| Compound | Space group | Functional | Remark | Energy relative to the composition-weighted average of CoNi₂Si₆ and CoNi₂Ge₆ in their Immm forms [meV/atom] |
|---|---|---|---|---|
| orthorhombic CoNi₂Si₃Ge₃ | Imm2, No. 44 | WC | doubtful: it includes the strain energy of another functional's geometry | 43.69 |